O₂* → 2 O* on O-precovered Ru(0001) (5.9 O/nm²), 1.02 nm² of surface per periodic cell by optB88-vdW//rev-vdW-DF2 (remark: not checked against measurements) => ΔE_rxn (species adsorbed separately) -2.78 eV
SiO₂ (amorphous, dried, strained exposed Si, 1.4 free OH/nm²), reaction MoO2Cl2 → MoO2Cl2* (in which the surface's O-Si bond parts) at a full inhibitor layer of (dimethylamino)trimethylsilane (bound by SiMe3(NMe2) → SiC3H9* + C2H6N*; 0.7 per nm²), cell footprint 1.45 nm² by r2SCAN+rVV10 (remark: not checked against measurements; one patch of a glass that a learned potential made; the slab has a lower form) => energy change of reaction from isolated reactants to adsorbed products -1.71 eV
W(110) with 0.9 F per nm² on its terrace, etch step *WOF + *F → WOF2(g) (the W is an adatom, and takes F from the terrace), 1.13 nm² cell by rev-vdW-DF2//r2SCAN+rVV10 (remark: not checked against measurements; a structure isn't fully relaxed; its electronic state is in doubt; the open-shell product is less sure) => ΔE_rxn including desorption of the products 4.93 eV, energy change on desorption of the gaseous product 4.11 eV, desorption energy of the gaseous product relative to its most stable adsorbed state found 4.60 eV
CH₃NHCH₂* → CH₃NHCH* + H* on Al/Co-terminated CoAl(110) by optB88-vdW//rev-vdW-DF2 (remark: not checked against measurements) => ΔE_rxn (species adsorbed separately) -0.28 eV
amorphous Al₂O₃ with 7.2 OH/nm², reaction C4H12NSi* + H2O → C4H13NOSi + H* at a full inhibitor layer of bis(dimethylamino)dimethylsilane (bound by SiMe2(NMe2)2 + H* → SiC4H12N* + C2H7N; 1.8 per nm²), cell footprint 1.11 nm² by rev-vdW-DF2//r2SCAN+rVV10 (remark: r2SCAN+rVV10 missed its lab check on layers' densities and losses; one patch of a glass that a learned potential made; the slab has a lower form) => energy change of reaction from isolated reactants to adsorbed products 0.42 eV, overall reaction energy, separated reactants to separated products 1.11 eV, overall energy change from isolated reactants to isolated products (with annealing of the surface) 0.93 eV, gaseous product desorption energy 0.69 eV
loss of one H atom from adsorbed Ir(CH₂CHCHCH₂) to the Ir(211) surface, leaving Ir(CH₂CHCCH₂)* and H* by r2SCAN+rVV10//rev-vdW-DF2 (remark: this method puts whole depositions too far uphill) => ΔE_rxn (species adsorbed separately) 0.03 eV
Mo(NH₂)I₃* decomposition to Mo(NH₂)I₂* + I* over Mo/N-terminated β-Mo₂N(001) by rev-vdW-DF2 (remark: this method puts whole depositions too far uphill; the program warned about an electronic state; close to its periodic image, so may depend on the cell's size) => ΔE_rxn (species adsorbed separately) -0.46 eV
bare Nb(110) surface, etch step ClF3(g) → Cl (on 3 Nb) + 3 F (each on 3 Nb) (ClF3 breaking its Cl-F bond), simulation cell with a 1.23 nm² cross-section parallel to the surface by RPBE//r2SCAN+rVV10 (remark: not checked against measurements) => ΔE_rxn (separated reactants → product) -13.42 eV
reaction Pt(CH3)3(Cp)* + H* → Pt(CH3)2(Cp)* + CH4* on Si-terminated PtSi(011) (axes b < a < c) by rev-vdW-DF2 (remark: this method puts whole depositions too far uphill) => ΔE_rxn (species adsorbed separately) -1.91 eV
W native oxide, modeled as a-WO₃ with 4.1 OH/nm², reaction O-H* + MoO2(acac)2 → O-MoO2(acac)* + Hacac (MoO2(acac)2 = bis(acetylacetonato)dioxomolybdenum), cell footprint 1.46 nm² by HSE06-D3(BJ)//r2SCAN+rVV10 (remark: not checked against measurements; one patch of a glass that a learned potential made) => overall reaction energy, separated reactants to separated products -0.97 eV
the reaction Co(CH3CH(CH3)NCHCNCH(CH3)CH3)(iPr-dad)* → Co(iPr-dad)* + CH3CH(CH3)NCHCNCH(CH3)CH3* on Co/Si-terminated CoSi(100), iPr-dad: 1,4-diisopropyl-1,4-diazabutadiene by rev-vdW-DF2 (remark: this method puts whole depositions too far uphill) => ΔE_rxn (species adsorbed separately) -0.68 eV
the reaction Mo(CH2CHCH2)Cp(CO)2* → Mo(CH2CHCH2)Cp(CO)* + CO* on Mo(110) by RPBE//rev-vdW-DF2 (remark: this method puts whole depositions too far uphill) => ΔE_rxn (species adsorbed separately) -0.27 eV
clean Si(001)-2×1, reaction BH3(g) → BH2* + H* (dissociative adsorption; BH2 goes to the As atom and H to the Si atom) at the two atoms of one dimer (bare Si and bare As), 2.36 nm² cell by r2SCAN+rVV10 (remark: not checked against measurements; other bonds change too) => reaction energy ΔE, separated reactants → product -1.67 eV
elementary step Al(N(CH₃)₂)2(Me-amd)* → Al(N(CH₃)₂)2* + Me-amd* on the mixed Al/Sc termination of Al₃Sc(111), Me-amd: N,N'-dimethylacetamidinate by optB88-vdW//rev-vdW-DF2 (remark: this method puts whole depositions too far uphill) => ΔE_rxn (species adsorbed separately) -0.28 eV
Al(CH₃CH(CH₂)CH₃)3* + Ta(CH₃)₃Cl₂* → Al(CH₃CH(CH₂)CH₃)3Cl* + Ta(CH₃)₃Cl* on the Al-terminated Al₃Ta(110) surface by optB88-vdW//rev-vdW-DF2 (remark: this method puts whole depositions too far uphill; an adsorbed state has a lower form, perhaps behind a barrier) => ΔE_rxn (species adsorbed separately) -1.93 eV
amorphous HfSiO₄ network, reaction Si-O + H2O → Si-OH + H-O of one molecule with one Si-O bond, for one representative 1.62 Å Si–O bond, attacked Si coordinated by 4 O, leaving O by 2 Si, Si–O–Si angle 133° by r2SCAN on r2SCAN+rVV10 geometries (remark: the same calculation in r2SCAN+rVV10 missed its lab check on reaction energies; a learned potential made the glass; other bonds change too; the search is unsure in glasses with a metal) => ΔE_rxn (vs. free molecule + empty glass, negative = favourable) 0.49 eV